Calculations on the reaction MoCl5 → MoCl4* + Cl* on hydroxylated (-111) surface of monoclinic HfO2 with terminal and bridging OH coverages of 2.3 and 2.3 nm⁻², respectively (1.31 nm² cell, gas at 10 Pa) with transition-state theory on r²SCAN+rVV10 (remark: this method missed its lab check on sticking probabilities; a higher saddle may lie on the way; an unconfirmed saddle; from a constrained structure, not a true saddle; includes a rearrangement of the surface; other bonds change too; the saddle covers only part of the step; the saddle may be that of another motion) yield an Arrhenius activation energy referenced to the adsorbed state at 250 °C of 0.25 eV, a log10 of the frequency factor for reaction of the adsorbed molecule in s⁻¹ at 250 °C of 12.7, a log10 of the surface reaction rate constant relative to the adsorbed state, k in s⁻¹, T = 250 °C of 10.2 and a log10 of the site-normalized forward reaction rate in s⁻¹ at 250 °C, treating the reaction as irreversible of 4.1.